Computed values

Task: estimate the GGA-PBE result for rhombohedral cadmium indium aluminum oxide CdInAlO4 [#160].
Answer: bulk modulus B 147 GPa

Task: estimate the GGA-PBEsol result for Mg4ZnO5 [C2/m].
Answer: bulk modulus B 166 GPa

Q: What does PET-MAD-S 1.6 (machine-learned potential) give for orthorhombic tantalum tungsten molybdenum phosphide TaWMoP3 [#38]?
A: The bulk modulus B is 207 GPa.

Task: estimate the rev-vdW-DF2 result for cubic Pb4TeS3 [#221].
Answer: bulk modulus B 48 GPa

Q: What does GGA-PBE give for cubic sodium lithium hydride Na3LiH4 [#221]?
A: The bulk modulus B is 25 GPa.

Q: What does PET-OMAD-S (machine-learned potential) give for monoclinic Ga3Al2BP6 [#8]?
A: The bulk modulus B is 89 GPa.

Q: What does PET-OMat-S (machine-learned potential) give for orthorhombic TaNb3C2N2 [#25]?
A: The bulk modulus B is 291 GPa.

Q: What does MACE-MPA-0 (machine-learned potential) give for Ni2GaAs [Pmc21]?
A: The bulk modulus B is 109 GPa.

Task: estimate the MACE-MPA-0 (machine-learned potential) result for rhombohedral Sn4S5Se3 [#160].
Answer: bulk modulus B 35 GPa

Q: What does PET-OMat-S+D3(BJ) (machine-learned potential) give for trigonal Cd6SeSTe4 [#143]?
A: The bulk modulus B is 44 GPa.

Q: What does GGA-PBEsol give for Sn3Si5 [P-43m]?
A: The bulk modulus B is 68 GPa.

Task: estimate the MACE-MPA-0 (machine-learned potential) result for Li2TaNbO6 [R-3].
Answer: bulk modulus B 141 GPa

Q: What does GGA-PBE give for trigonal hafnium titanium nitride HfTi2N3 [#164]?
A: The bulk modulus B is 262 GPa.

Q: What does rVV10 give for hexagonal BN (boron nitride) [#187]?
A: The bulk modulus B is 136 GPa.
As measured, BN (zincblende, F-43m) has a bulk modulus of 382 GPa (angle-dispersive XRD).

Q: What does GGA-PBEsol give for tetragonal YScP2O8 [#119]?
A: The bulk modulus B is 153 GPa.

Task: estimate the GGA-PBE result for tetragonal aluminum indium antimonide AlInSb2 [#115].
Answer: bulk modulus B 43 GPa

Q: What does GGA-PBEsol give for orthorhombic Pt-Au-Sn compound PtAuSn8 [#21]?
A: The bulk modulus B is 66 GPa.

Q: What does Stillinger-Weber (force field) give for Cd8TeSe6S [F-43m]?
A: The bulk modulus B is 53 GPa.

Task: estimate the GGA-PBE result for ilmenite-type magnesium metastannate.
Answer: bulk modulus B 142 GPa

Q: What does PET-OMat-S (machine-learned potential) give for hexagonal chromium molybdenum nitride CrMoN2 [#194]?
A: The bulk modulus B is 345 GPa.

Q: What does MACE-MPA-0 (machine-learned potential) give for trigonal zirconium titanium vanadium nitride ZrTiVN3 [#156]?
A: The bulk modulus B is 245 GPa.

Task: estimate the optB88-vdW result for CsSnICl2 [P4/mmm].
Answer: bulk modulus B 21 GPa

Task: estimate the r2SCAN meta-GGA result for tetragonal TlGaTe2 (thallium gallium ditelluride) [#140].
Answer: bulk modulus B 26 GPa

Q: What does MACE-MPA-0 (machine-learned potential) give for orthorhombic SnGeO4 [#47]?
A: The bulk modulus B is 188 GPa.

Q: What does SevenNet-0 (machine-learned potential) give for monoclinic Sn2SiGeO8 [#5]?
A: The bulk modulus B is 10 GPa.

Task: estimate the GGA-PBEsol result for InN [F-43m].
Answer: bulk modulus B 135 GPa
Experiment gives InN (wurtzite, P63mc) a bulk modulus of 144 GPa (X-ray diffraction).

Task: estimate the GGA-PBE result for cubic Na4BrF3 [#221].
Answer: bulk modulus B 31 GPa

Q: What does PET-OMAD-S (machine-learned potential) give for cubic cadmium mercury sulfide Cd3HgS4 [#215]?
A: The bulk modulus B is 60 GPa.

Task: estimate the EAM (force field) result for tetragonal Pt-Co-Cu-Ni compound Pt2Co2Cu11Ni [#139].
Answer: bulk modulus B 153 GPa

Task: estimate the MACE-MPA-0 (machine-learned potential) result for orthorhombic B6P4SbAs [#21].
Answer: bulk modulus B 158 GPa

Task: estimate the MACE-MPA-0 (machine-learned potential) result for monoclinic Fe6Ni2AsP3 [#6].
Answer: bulk modulus B 140 GPa

Task: estimate the SevenNet-0 (machine-learned potential) result for tetragonal NaLiI6O16 [#81].
Answer: bulk modulus B 20 GPa